Computed values

| formula | functional | remark | result |
|---|---|---|---|
| zirconium atom replacing tungsten in a free-standing 2H-WSe$_{2}$ monolayer | DFT-HSE06 | a lower bound, as the guest's own compounds aren't counted; not checked against measurements | formation energy E$_{f}$ of the neutral defect in the W-rich limit, relative to hcp Zr -0.98 eV; formation energy E$_{f}$ of the neutral defect in the Se-rich limit, relative to hcp Zr -2.92 eV |
| coplanar F_S–V_S defect pair in 2D 2H-MoS$_{2}$ (free-standing monolayer) | rev-vdW-DF2 | not checked against measurements | neutral formation energy from F$_{2}$ gas and α-S 2.14 eV |